DFT (r2SCAN) gives a Zr₂CaO₄(023) slab in Cmcm, orthorhombic an E_vac − EF of 3.31 eV. DFT (r2SCAN) predicts that an Y-124(021) slab in Cmmm, orthorhombic has an E_vac − EF of 3.96 eV.